First-principles data

cubic Al1 Ir2 O1 Ti3 (space group Fd-3m), (111) face
functional: PBEsol
surface energy: 2.3 J/m2

Co5Ni2Sn6Sb (space group P6/mmm), no spin
functional: r2SCAN
density: 8.84 g/cm³
cohesive energy: 3.93 eV/atom
states at Fermi level: 0.511 per eV per atom

NaSrCaSiO4F (space group Ima2), (110) surface
functional: r2SCAN
surface energy: 0.8 J/m2

α-ferric oxide (space group R-3c)
functional: r2SCANh
magnetic moment: 0.0 μB/atom
expt.: saturation moment per atom 0.002 μB (α (hematite), in a saturating field, along perpendicular to [111], weak ferromagnetic moment of canted antiferromagnet)